{"compound": "Mg1 Se4 Zn3", "space_group": "P4̄3m", "system": "Li interstitial, alloy with an ordered atomic arrangement", "method": "HSE06 hybrid DFT", "remark": "this charge state isn't settled", "nearest-neighbor Li-Se distance (charge state +1) [angstrom]": 2.43}
{"compound": "2H-tungsten diselenide", "space_group": "P6₃/mmc", "system": "Li-for-W substitution", "method": "r2SCAN+rVV10", "nearest-neighbor Li-Se distance (charge state 0) [angstrom]": 2.56, "magnitude of the Li displacement from its lattice site for defect charge 0 [angstrom]": 0.16}